Simulation summary

When FeCoO4 (Imm2, no. 44) is calculated with DFT-PBEsol, the density of states within about 0.4 eV of the Fermi level is 0.594 states/eV per atom, the spin polarisation near the Fermi level is -8.55 % and the largest spin moment on one atom is 1.327 μB. When TaW3S7Te (P3m1, no. 156) is calculated with r2SCAN+D3(BJ), the density of states within about 0.4 eV of the Fermi level is 0.201 states/eV per atom, the shear modulus (Hill average) is 38.76 GPa, the Young's modulus (Hill average) is 95.29 GPa, the elastic constant C11 is 227.7 GPa, the elastic constant C12 is 55.85 GPa and the elastic constant C13 is 9.82 GPa. We ran r2SCAN+SOC on ZrV2WN2 (P2_1/m, no. 11) and found that its density of states within about 0.4 eV of the Fermi level is 0.464 states/eV per atom. When Cu5Ag5Sn2 (Pmmm, no. 47) is calculated with MS-B86bl, the density of states within about 0.4 eV of the Fermi level is 0.279 states/eV per atom. We ran DFT-HSE06 on HfTi2Zn2Al2 (C2/m, no. 12) and found that its density of states within about 0.4 eV of the Fermi level is 0.545 states/eV per atom. When TiRuSi (Pnma) (-4.5% biaxial strain in the (001) plane, other dimensions held) is calculated with mBEEF, the density of states within about 0.4 eV of the Fermi level is 0.442 states/eV per atom. When Hf5Zr3N8 (P2/m) (-0.75% biaxial strain in the (001) plane) is calculated with DFT-PBEsol, the density of states within about 0.4 eV of the Fermi level is 0.282 states/eV per atom, the energy relative to the unstrained cell is 2.108 meV/atom and the mean in-plane stress, positive in tension is -3.750 GPa. We ran DFT-HSE06 on Mo2CrRuN4 (P3m1, no. 156) (P3m1 chemical order, 4% hetero-pairs) and found that its density of states within about 0.4 eV of the Fermi level is 0.391 states/eV per atom.